Computed values

With ωB97X-D3(BJ), we obtain for the reactant complex of the gas-phase reaction Al(CH3CH(CH3)O)(CH3)2 + SiH(OSiH3)3 → AlH(CH3CH(CH3)O)(CH3) + Si(CH3)(OSiH3)3 (singlet; second reactant: a molecular model of a hydride; surface modeled: silica) a Si-C internuclear distance for the bond formed in going from reactants to products of 3.98 Å and a Si-C MBO (bond formed on reaction) of 0.00. With ωB97X-D3(BJ), we obtain for the transition state of the gas-phase reaction Hf(CH3O)3Cp + Si(NH2)4 → Hf(CH3O)3(NH2) + Si(NH2)3(cyclo[CHCHCHCHCH]) (singlet path, step 1 of 2; second reactant: a molecular model of an amino group; surface modeled: silicon nitride) (remark: another of the model's groups binds in the highest saddle, which may lie too low) a Si-C internuclear distance for the bond formed in going from reactants to products of 2.43 Å and a Si-C MBO (bond formed on reaction) of 0.37. With B3LYP-D4/C-PCM, we obtain for the second transition state in the aqueous cleavage of the Si-C bond of SiF3-CH3 (a cluster model of a low-k organosilicate) by water (1 further explicit water, in pure water, associative path; at this point: Si-C breaks and H transfer) a silicon–carbon separation along the bond to the leaving group of 2.106 Å and an imaginary frequency magnitude of 1482 cm^-1. Calculations on the second transition state in the aqueous cleavage of the Si-C bond of Si(OH)2F-CH2SiH3 (a cluster model of SiC or SiCO) by water (3 further explicit waters, in pure water, associative path; at this point: Si-C breaks and 3 H transfers) with B3LYP-D4/C-PCM yield a silicon–carbon separation along the bond to the leaving group of 2.137 Å and an imaginary frequency magnitude of 1203 cm^-1. With B3LYP-D4/C-PCM, we obtain for the first transition state in the aqueous cleavage of the Si-C bond of Si(CH2SiH3)F2-CH2SiH3 (a cluster model of SiC or SiCO) by HF2⁻ (3 further explicit waters, etchant at 1 mol/L, associative path; at this point: Si-F forms) a silicon–carbon separation along the bond to the leaving group of 1.851 Å, an imaginary frequency magnitude of 121 cm^-1, a d(Si–F) of the forming bond of 2.297 Å and an attack angle relative to the bond to the leaving group of 82 degrees. Calculations on the gas-phase protonolysis TS for SiH(CH₃)₃ + CH₃OH → SiH(CH₃)₂(OCH₃) + CH₄ (singlet-state reaction) with ωB97X-D3(BJ) yield a distance between the Si and C atoms of the bond being broken of 2.24 Å, a Si–C Mayer BO (bond being broken) of 0.64, a distance between the H and O atoms of the bond being broken of 1.10 Å, a H–O Mayer BO (bond being broken) of 0.57, a bond-forming Si···O distance of 1.87 Å and a Mayer bond order of the forming Si-O bond of 0.62. Calculations on the first transition state in the aqueous cleavage of the Si-C bond of Si(OSiH3)3-CH3 (a cluster model of a low-k organosilicate) by two HF (3 further explicit waters, etchant at 1 mol/L, its parts already together, associative path; at this point: Si-F forms and H transfer) with B3LYP-D4/C-PCM yield a silicon–carbon separation along the bond to the leaving group of 1.854 Å, an imaginary frequency magnitude of 134 cm^-1, a d(Si–F) of the forming bond of 2.097 Å and an attack angle relative to the bond to the leaving group of 85 degrees. Calculations on the second transition state in the aqueous cleavage of the Si-C bond of Si(OSiH3)(OH)2-CH3 (a cluster model of a low-k organosilicate) by HF (3 further explicit waters, etchant at 1 mol/L, associative path; at this point: Si-C breaks and 3 H transfers) with B3LYP-D4/C-PCM yield a silicon–carbon separation along the bond to the leaving group of 2.067 Å and an imaginary frequency magnitude of 1252 cm^-1. Calculations on the intermediate in the aqueous cleavage of the Si-C bond of Si(OH)3-C(SiH3)3 (a cluster model of SiC or SiCO) by OH⁻ (3 further explicit waters, etchant at 1 mol/L, associative path; at this point: adduct) with B3LYP-D4/C-PCM yield a silicon–carbon separation along the bond to the leaving group of 1.924 Å. Calculations on the first transition state in the aqueous cleavage of the Si-C bond of Si(OH)3-CH2SiH3 (a cluster model of SiC or SiCO) by HF2⁻ (1 further explicit water, etchant at 1 mol/L, associative path; at this point: Si-F forms) with B3LYP-D4/C-PCM yield a silicon–carbon separation along the bond to the leaving group of 1.865 Å, an imaginary frequency magnitude of 141 cm^-1, a d(Si–F) of the forming bond of 2.144 Å and an attack angle relative to the bond to the leaving group of 85 degrees. With B3LYP-D4/C-PCM, we obtain for the intermediate in the aqueous cleavage of the Si-C bond of Si(CH3)2(OH)-CH3 (a cluster model of a low-k organosilicate) by HF (3 further explicit waters, etchant at 1 mol/L, dissociative path; at this point: with the bond broken and nothing in its place) a silicon–carbon separation along the bond to the leaving group of 2.974 Å. Calculations on the intermediate in the aqueous cleavage of the Si-C bond of Si(OH)3-CH2SiH3 (a cluster model of SiC or SiCO) by HF2⁻ (3 further explicit waters, etchant at 1 mol/L, associative path; at this point: adduct) with B3LYP-D4/C-PCM yield a silicon–carbon separation along the bond to the leaving group of 1.873 Å, a new-bond length d(Si–F) of 1.788 Å and a bond angle between the newly attached and departing groups of 91 degrees. With B3LYP-D4/C-PCM, we obtain for the first transition state in the aqueous cleavage of the Si-C bond of Si(OH)F2-CH3 (a cluster model of a low-k organosilicate) by acid hydrolysis with H3O⁺ (3 further explicit waters, etchant at 1 mol/L, associative path; at this point: Si-O forms and H transfer) a silicon–carbon separation along the bond to the leaving group of 1.848 Å, an imaginary frequency magnitude of 411 cm^-1, a d(Si–O) of the forming bond of 2.028 Å and an attack angle relative to the bond to the leaving group of 87 degrees. Calculations on gaseous SiMe2I⁻ (singlet, anion of: iododimethylsilicon) with ωB97X-D3(BJ) yield a r(Si-C) (center to ligand) of 1.935 Å, a distance between Si and I of 2.644 Å, a ∠C–Si–C of 97 degrees and a C–Si–I interatomic angle of 95 degrees. Calculations on the transition state of the gas-phase ligand exchange Rh(CH2CHCH2)(CO)2 + SiH3N(CH3)2 → Rh(N(CH3)2)(CO)2 + SiH3CH2CHCH2 (singlet-state reaction) with ωB97X-D3(BJ) yield a bond-forming Si···C distance of 2.11 Å and a Mayer bond order of the forming Si-C bond of 0.69. Calculations on gaseous Si(CF3)F2⁺ (singlet, cation of: difluoro(trifluoromethyl)silicon) with ωB97X-D3(BJ) yield a distance between Si and C of 1.968 Å, a r(Si-F) (center to ligand) of 1.533 Å, a smallest angle between Si–C and Si–F bonds at the same Si atom of 121 degrees, a maximum C–Si–F valence angle of 122 degrees and a ∠F–Si–F of 118 degrees.